Computed values

Within DFT-PBE, a two-dimensional structure of MoReS<sub>4</sub> (space group Cm, No. 8) (1 ML) is found to have a work function φ of 4.47 eV. Within DFT-PBE, a (11-20) slab of ordered InP<sub>0.5</sub>Sb<sub>0.5</sub> (roughly 8 angstroms thick, using the ordered phase's crystallographic axes) is found to have a work function φ of 4.09 eV. Within DFT (LDA), MgZn<sub>2</sub>O<sub>3</sub>(100) (space group C2/m, No. 12) (t<sub>film</sub> = 4.5 Å) is found to have a work function φ of 4.58 eV. rock-salt germanium carbide(001) (t<sub>film</sub> = 19.5 Å) was studied in r2SCAN+D3(BJ), where its work function φ equals 4.62 eV. Within DFT-PBE, NiZnSe<sub>2</sub>(11-20) (space group R-3m, No. 166) (t<sub>film</sub> = 3.6 Å) is found to have a work function φ of 4.91 eV. TaNbAsP(010) (space group Imm2, No. 44) (t<sub>film</sub> = 6.8 Å) was studied in DFT-PBE, where its work function φ equals 4.66 eV. W<sub>2</sub>Ag(001) (space group Fmmm, No. 69) (t<sub>film</sub> = 20.8 Å) was studied in DFT-PBEsol, where its work function φ equals 5.77 eV. Within DFT-r2SCAN, gamma''-iron mononitride(110) (t<sub>film</sub> = 22.1 Å) (remark: doubtful) is found to have a work function φ of 4.94 eV. Within DFT-PBEsol, the (010) surface of marcasite-type FeP2 (space group Pnnm) (8.4 Å film) (remark: doubtful) is found to have a work function φ of 5.24 eV. Within DFT-PBE, HfTiN(010) (space group Cmmm, No. 65) (t<sub>film</sub> = 7.5 Å) is found to have a work function φ of 3.57 eV. Within DFT-r2SCAN, Mn<sub>2</sub>AlAs(100) (space group P2<sub>1</sub>, No. 4) (t<sub>film</sub> = 9.4 Å) (remark: doubtful) is found to have a work function φ of 4.27 eV. A sheet of Zr2HfSnTe8 (space group P2/m) (2 layers) was studied in DFT-PBE, where its work function φ equals 4.96 eV. LiIn(110) (space group Pm-3m, No. 221) (t<sub>film</sub> = 9.4 Å) was studied in DFT-r2SCAN, where its work function φ equals 3.46 eV. The (110) face of CaB<sub>6</sub> (calcium hexaboride) (space group Pm-3m, No. 221) (t<sub>film</sub> = 14.7 Å) was studied in DFT-r2SCAN, where its work function φ equals 5.16 eV. Experimentally, CaB6 (Pm-3m) has a work function of 2.86 eV (thermionic emission). The (010) surface of TiNbAl6 (space group C2/m) (9.6 Å film) was studied in DFT-r2SCAN, where its work function φ equals 4.41 eV. Within DFT (LDA), ReFe<sub>3</sub>(10-10) (space group P6<sub>3</sub>/mmc, No. 194) (t<sub>film</sub> = 8.7 Å) (remark: doubtful) is found to have a work function φ of 4.65 eV.